Computed values

| Crystal | Space group | System | Method | Remark | Average DOS within approximately ±0.4 eV of the Fermi level [states/eV per atom] |
|---|---|---|---|---|---|
| BiAg$_6$SbO$_8$ | P2 | fixed Na$_6$BiSbO$_8$ cell | DFT (PBEsol) | doubtful | 0.406 |